First-principles data

r2SCAN meta-GGA predicts that Hf2Al3 in P4/m has a ħω_p (intraband, unscreened) of 3.65 eV, a minimum principal-axis bare plasma energy ħω_p,min of 3.35 eV, a lowest plasmon energy ħω_pl of 16.87 eV, a solar energy absorption of an opaque layer of 43 %, a T_vis of a 10 nm film of 22 % and a width of the energy range where the principal components of Re ε differ in sign of 0.00 eV.
r2SCAN+rVV10 gives anti-Th3P4-type Tb4Bi3 a density of states at the Fermi energy of 0.59 per eV per atom.
r2SCAN meta-GGA predicts that Zr3Pt in Pm-3n (remark: metallic, and in good metals electrons carry most of the heat) has a Wiedemann–Franz estimate of the electron thermal conductivity in PBEsol at 300 K of 10 W/m-K, a B/G ratio of 4.55, a longitudinal sound velocity of 4.29 km s⁻¹, a shear-wave speed cs of 1.77 km s⁻¹, a mean sound velocity vm of 2.00 km s⁻¹, a Debye characteristic temperature of 219 K and a minimal lattice thermal conductivity (k_min) of 0.59 W/m-K.
r2SCAN meta-GGA gives rhombohedral As3 N1 S3 Sc8 in No. 166 an ε2 at 3 eV excluding the intraband (Drude) term of 9.2 and an ε2 at 5 eV excluding the intraband (Drude) term of 6.7.
r2SCAN meta-GGA gives cubic Au1 Sn1 V6 in No. 200 a ħω_p (intraband, unscreened) of 1.73 eV, a lowest plasmon energy ħω_pl of 17.21 eV, a solar energy absorption of an opaque layer of 41 %, a T_vis of a 10 nm film of 16 % and an average interband ε₂ between 800 and 2500 nm of 44.
r2SCAN meta-GGA predicts that orthorhombic Ag1 Ba1 Pd1 Sr1 in No. 38 (remark: metallic, and in good metals electrons carry most of the heat) has a κel at 300 K from the Wiedemann–Franz relation of 39 W/m-K, a B/G ratio of 2.03, a longitudinal sound velocity of 3.01 km s⁻¹, a shear-wave speed cs of 1.64 km s⁻¹, a mean sound velocity vm of 1.83 km s⁻¹, a Debye characteristic temperature of 173 K and a minimal lattice thermal conductivity (k_min) of 0.35 W/m-K.
r2SCAN meta-GGA gives Fe2MoSi in P4/mmm a ρ × λ (worst axis) of 32.2 ×10⁻¹⁶ Ω m².
r2SCAN meta-GGA gives cubic Ga1 Ir1 Ti6 in No. 200 a local magnetic moment on Ti of 0.44 Bohr magnetons, a local magnetic moment on Ir of -0.09 Bohr magnetons and a local magnetic moment on Ga of -0.04 Bohr magnetons.
r2SCAN+rVV10 shifted to the HSE06 gap predicts that orthorhombic Ga1 La3 Te6 in No. 36 has a RI at 589 nm (along a) of 3.58, a nb(589 nm) of 3.32 and an index of refraction for c-polarized light (589 nm) of 3.52.
r2SCAN meta-GGA gives orthorhombic La1 Mg1 Ru1 in No. 64 a CIE 1976 lightness of 76, an a* of -2, a b* of 3 and a colour coordinate C* (CIELAB) of 4.
r2SCAN meta-GGA predicts that hexagonal H1 Mg1 N1 in No. 175 has a hole eff. mass (ab plane) of 30 m_e and a hole eff. mass (c direction) of 0.91 m_e.
r2SCAN+U gives rhombohedral Co1 Na3 O8 Sc3 in No. 166 a largest sphere-integrated spin magnetic moment of 1.15 Bohr magnetons.